Computed values

Task: estimate the vdW-DF3-opt1 result for the tetragonal MgPd2Zn (110) surface in P4/mmm (8.3 Å thick).
Answer: work function φ 4.35 eV